First-principles data

compound  symmetry  theory  volume [Å³/atom]
elpasolite Rb₂NaAlF₆  Fm3̄m, no. 225  revPBE+D3(BJ)  15